Computed values

| formula | space group | system | method | remark | electron band mass [m0] |
|---|---|---|---|---|---|
| monoclinic C5H5FIN | P21/m | - | r2SCAN+D3(BJ) | - | 2.24 |
| hexagonal MgHCl | P63/mmc | +2.25% (11-20) biaxial strain | DFT-r2SCAN | - | 0.42 |
| monoclinic CdN4H8Cl2 | C2/m | - | DFT-PBEsol | - | 0.91 |
| monoclinic SnPbSr4S6 | C2/m | - | DFT-PBEsol | doubtful | 0.22 |
| r-boron nitride | - | pressurized to 4.5 GPa | non-SCC DFTB+LJ (tight binding) | - | 0.79 |
| orthorhombic AgLiSc2S4 | Ima2 | constrained to the Sc2LiAgSe4 lattice | DFT-HSE06 | - | 0.73 |
| monoclinic C8H4N2Se2 | P21/c | - | DFT (LDA) | doubtful | 4.17 |
| tetragonal ZnMgC | P4222 | - | DFT (LDA) | - | 0.10 |
| monoclinic SnBa2Se2S2 | P21/m | - | GLLB-SC | - | 0.47 |
| monoclinic C7F5N | Pc | - | r2SCAN+rVV10 | doubtful | 4.70 |
| trigonal Mo2W2SSe7 | P3m1 | +0.5% (0001) biaxial strain | GLLB-SC | - | 0.63 |
| monoclinic Bi2Ge2S7 | C2/m | - | DFT-r2SCAN | - | 0.26 |
| C4O2S4 | P21/c | at 1.5 GPa | DFT (LDA) | - | 1.93 |
| monoclinic ZrHfGe2O8 | C2/m | - | DFT-r2SCAN | - | 0.39 |
| C6H8Cl2N2Pd | P2/c | +1% biaxial strain in the (010) plane | rVV10 | - | 1.66 |
| Ag2GaBiGeO6 | C2 | - | DFT-PBEsol | - | 1.16 |
| Pb3STeSe | C2/m | - | DFT-PBEsol | doubtful | 0.11 |
| monoclinic copper(I) sulfate | P2/c | - | rev-vdW-DF2 | - | 0.69 |
| CaB2F8 | P-3m1 | - | rev-vdW-DF2 | doubtful | 0.79 |
| tetragonal Sn2LaCsO6 | P4/mmm | -0.5% uniaxial strain parallel to [001] | DFT-r2SCAN | - | 0.21 |
| monoclinic ZnCdMg2Te4 | Cm | - | DFT-r2SCAN | - | 0.14 |
| rhombohedral AsN9 | R-3 | constrained to the SbN9 lattice | rev-vdW-DF2 | - | 1.87 |
| monoclinic calcium metavanadate | C2/m | -0.5% uniaxial strain parallel to [010] | DFT (LDA) | doubtful | 4.83 |
| InAl5As3P3 | P3m1 | -1.5% uniaxial strain along [11-20] | DFT-r2SCAN | - | 0.33 |
| triclinic PbBiF7 | P-1 | - | DFT-HSE06 | - | 0.87 |
| monoclinic W2S3Se | Cm | - | GFN1-xTB (tight binding) | doubtful: it relaxed to a cell whose proportions differ from the given one's by over 8% | 0.70 |
| rock-salt NaF | Fm-3m | +0.8% biaxial strain in the (001) plane | PBEsol+D3(BJ) | - | 0.55 |
| C2H5N11O2 | P-1 | at 3 GPa | rVV10 | doubtful | 7.58 |
| Sn2BeCd3Se6 | P3m1 | - | DFT-r2SCAN | doubtful: the gap is so narrow that the bands may be inverted | 0.69 |
| monoclinic C8H2Cl4O4 | C2/m | pressurized to 3 GPa | rVV10 | - | 2.13 |
| monoclinic Se2S | P21 | -2.4% (001) biaxial strain | MN15-L | doubtful | 1.17 |
| Cs2Li2NiPdSe4 | Pmm2 | - | r2SCAN+rVV10 | - | 0.68 |